Calculated properties

Task: estimate the DD-PBE0 on HSE06 geometries result for W on Ga's site in zinc-blende GaAs (F-43m) (charge +1, spin 1, about Td symmetry).
Answer: net spin on all the As atoms 0.15 electrons, net spin on all the Ga atoms 0.31 electrons and net spin on all the W atoms 1.53 electrons

Task: estimate the r2SCAN+rVV10 result for the band of the Si-N stretch of NH2 bonded to Si (mixed with the motion of the slab's own bonds; the higher in wavenumber of 2 such; 2 modes per cell) at the reacting site after the step N-HfCl(NH2)2* + NH3 → N-Hf(NH2)3* + HCl (earlier: HfCl4 binds at N-H and loses Cl as HCl, then NH3 replaces the grafted group's Cl with NH2, releasing HCl (twice)) on (0001) face of beta-Si3N4 carrying 6.0 NH2 sites and 6.0 NH sites per nm² (cell area 1.5 nm²) (remark: such values missed their lab check in r2SCAN+rVV10; the product may have lower forms; less sure, as it couples to atoms that were held).
Answer: harmonic wavenumber of the band's lowest mode 853 cm-1 and harmonic wavenumber of the band's highest mode 865 cm-1

Q: What does harmonic transition-state theory on optB88-vdW//rev-vdW-DF2 give for the reaction of adsorbed Hf(NH3)F4 to give adsorbed Hf(NH2)(HF)F3 on a slab of HfN(100) terminated by Hf/N (remark: the same calculation in rev-vdW-DF2 missed its lab check on barriers)?
A: The log10 of the forward rate constant in s⁻¹ (200 °C) is -3.5, the log10 of the forward rate constant in s⁻¹ (300 °C) is -0.8, the log10 of the forward rate constant in s⁻¹ (400 °C) is 1.2 and the log10 of the backward rate constant in s⁻¹ (300 °C) is 12.1.

Task: estimate the LAK on r2SCAN geometries result for an O atom (bonded to 2 In and 2 Zn; 3.90 Å from the defect) at an O vacancy (charge 0; the missing O was bonded to 3 In and 1 Zn; nearest metals In at 1.8 Å, In at 2.0 Å, Zn at 2.5 Å, In at 2.7 Å and In at 3.5 Å) in amorphous In-Zn mixed oxide with a molar In-to-Zn ratio of 1:3 (remark: such values missed their lab check; a learned potential made the glass; it may ionize in a larger cell; the sign means little, as η is near 1).
Answer: quadrupole coupling C_Q of ¹⁷O -2.58 MHz

Task: estimate the r2SCAN on r2SCAN+rVV10 geometries result for a Hf atom (in C8H24HfN4; bonded to 4 N, and to Cl of the surface) of reacted Hf(NMe2)4 (turned into C8H24ClHfN4 (with Cl from the slab, on Si)) on Si0.5Ge0.5(100)-(2×1) with the dangling bond of every dimer atom saturated by one Cl (areal coverage of 0.82 per square nanometer) (remark: one random arrangement of the alloy; other products may be lower).
Answer: Bader charge of Hf (ground state) 2.32 e, Bader charge of Hf (with the core hole, counting its charge) 2.31 e and adsorbate's gain of Bader electrons with the core hole (which overstates the charge transfer) 0.22

Task: estimate the B3LYP-D4/C-PCM result for the aqueous cleavage of the Al-N bond of Al(NH2)2(NH3)-NHAl(NH2)2(NH3) (a cluster model of AlN) by H2O2 (keeping its O-O bond) (3 added explicit waters, c(etchant) = 1 mol/L, via initial addition of the new group to the metal) (remark: this method missed its lab check; the metal has fewer neighbors than in many solids, so may react far more easily than its film; the metal may hold too few waters; ωB97M-V's barriers on metals are below measured ones; forms with a further bridge, which can be much lower, were left out).
Answer: Gibbs energy rise at 25 °C (between the two points that set ωB97M-V's barrier) 56.2 kJ/mol

Q: What does HSE06-D3(BJ)//r2SCAN+rVV10 give for the etch step *InF2 + HF(g) → *InF2-F + H (on 1 O), where F is shared with In and In (HF splitting its H-F bond; once the site has reacted with 2 HF) on bixbyite-structured In2O3 (111) surface without adsorbates (1.78 nm² surface cell) (remark: not checked against measurements; a lower path may exist)?
A: The activation barrier (from the adsorbed state) is 1.55 eV, the transition-state energy (relative to the separated reactants) is 0.34 eV and the reverse barrier is 0.33 eV.

Task: estimate the ωB97M-V//ωB97X-D3(BJ) result for the gas-phase ligand exchange Ru(acac)2(CO)2 + AlCl3 → Ru(acac)Cl(CO)2 + Al(acac)Cl2 (acac: acetylacetonate) (remark: not checked against measurements).
Answer: transition-state enthalpy at 298 K (relative to the separated reactants, singlet path, step 2 of 2) -132.0 kJ/mol

Q: What does r2SCAN+rVV10//rev-vdW-DF2 give for diene decoordination Ru(dmbd)(CO)3* → Ru(CO)3* + dmbd* on NH-covered Ru(0001) (7.5 nm⁻²) (1.59 nm² cell, dmbd: 2,3-dimethylbutadiene) (remark: the same calculation in rev-vdW-DF2 missed its lab check on clean surfaces' barriers; the layer has a lower arrangement that the search missed; a lower path may have been missed; only an estimate, as no saddle converged)?
A: The energy of the transition state relative to the gas-phase reactant is -2.18 eV.

Task: estimate the DFT-r2SCAN result for a N–vacancy defect pair (N_C–V_C) in 4H-SiC (P6_3mc) (hexagonal and quasi-cubic C sites, net spin 0 μB at charge +3 and 1 μB at charge +2, metastable configuration at charge +2) (remark: the pair isn't bound at some charges).
Answer: mass-weighted displacement ΔQ between the charge states (+3/+2) 1.62 amu^½ Å and largest displacement of an atom between the charge states (+3/+2) 0.18 Å

Task: estimate the G0W0@ωB97X-D3(BJ)//ωB97X-D3(BJ) result for gaseous Cd(OH)2 (name: dihydroxocadmium) (remark: not checked against measurements).
Answer: binding energy of occupied level 2 (counted from the highest, with levels of like energy grouped) 11.3 eV, binding energy of occupied level 3 (counted from the highest, with levels of like energy grouped) 11.7 eV, binding energy of occupied level 4 (counted from the highest, with levels of like energy grouped) 14.7 eV, binding energy of occupied level 5 (counted from the highest, with levels of like energy grouped) 15.2 eV, binding energy of occupied level 6 (counted from the highest, with levels of like energy grouped) 18.7 eV and binding energy of occupied level 7 (counted from the highest, with levels of like energy grouped) 19.1 eV

Q: What does RPBE//r2SCAN+rVV10 give for the reaction CH3* + H* → CH4(g) (recombinative desorption) at two neighbouring top atoms (Ga-CH3 and Ga-H) on Al0.5Ga0.5N(0001) with H covering the rest of the surface (H atop 3 of 4 outermost atoms, 1.02 nm² lateral cell) (remark: not checked against measurements; one random arrangement of the alloy)?
A: The reaction energy (to the separated products) is 1.40 eV, the reaction energy (to the adsorbed products, before desorption) is 1.66 eV and the desorption energy of the gaseous product is -0.26 eV.

Q: What does PBE0-D3(BJ) on r2SCAN+rVV10 geometries give for the reaction Si-O + HCl → Si-Cl + H-O of one molecule with one Si-O bond in amorphous MgSiO3 (at one 1.57 Å bond picked for a low transition state, with the attacked Si bonded to 4 O, and the leaving O to 1 Si and 1 Mg at an angle of 117° to the bond) (remark: the same calculation in r2SCAN+rVV10 missed its lab check on reaction energies; a learned potential made the glass; other bonds change too; the search is unsure in glasses with a metal; the molecule splits at another bond first; the attacked bond doesn't fully break)?
A: The reaction energy (from the free gas and the empty glass, negative if favourable) is 1.02 eV.

Q: What does r2SCAN+rVV10 give for the reaction S-S + NH3 → S-NH2 + H-S of one molecule with one S-S bond in a-GeS2 (at one 2.05 Å bond picked for a low transition state and for a low product, with the attacked S bonded to 1 S and 1 Ge, and the leaving S to 1 S and 1 Ge at an angle of 104° to the bond, in the product) (remark: a learned potential made the glass; other bonds change too)?
A: The distance from the attacked S to the leaving S is 3.95 Å, the distance from the attacked S to the molecule's N is 1.76 Å, the distance from the molecule's N to the transferred H is 4.99 Å and the distance from the leaving S to the transferred H is 1.35 Å.

Task: estimate the HSE06 on r2SCAN geometries result for an O atom (neighbours Zn at 1.91 Å (which has 4 O), Zn at 1.94 Å (4 O), Zn at 2.00 Å (4 O), Zn at 2.01 Å (3 O); 2.55 Å from the defect) at interstitial H (charge -1; as H on metal; nearest metals Zn at 1.7 Å, Zn at 1.8 Å, Zn at 2.2 Å, Zn at 2.7 Å and Zn at 2.7 Å) in amorphous In-Zn oxide (In:Zn = 1:5) (remark: such values missed their lab check; a learned potential made the glass; usually not the lowest form at this charge).
Answer: quadrupole coupling C_Q of ¹⁷O -2.70 MHz and field-gradient asymmetry η 0.23

Q: What does HSE06-D3(BJ)//r2SCAN+rVV10 give for the ligand transfer F* + AlCl3 → Cl* + AlFCl2, which hands Cl to the added Zr atom (originally bonded to 6 F) on β-ZrF4(100) with one added ZrF4 unit (1.54 nm² cell) (remark: r2SCAN+rVV10 missed its lab check on barriers; a lower path may exist)?
A: The activation barrier (from the adsorbed state) is 0.80 eV, the transition-state energy (relative to the separated reactants) is -1.05 eV, the reverse barrier (from the adsorbed products) is 0.13 eV and the overall barrier (largest rise from any state to a later one, desorption included) is 1.87 eV.